Computed values

LAK on r2SCAN geometries predicts that a Ga atom (bonded to 4 O; 3.87 Å from the defect) at an O vacancy holding one H (charge +1; as H on metal; the missing O was bonded to 1 In and 2 Ga; nearest metals Ga at 1.8 Å, Ga at 2.0 Å, In at 2.5 Å, In at 3.2 Å and Zn at 3.2 Å) in melt-quenched amorphous InGaZnO4 (quench rate 270 K/ps) (remark: such values missed their lab check; a learned potential made the glass; includes a lasting rearrangement of the glass) has a NQCC C_Q for Ga-71 of 17.6 MHz.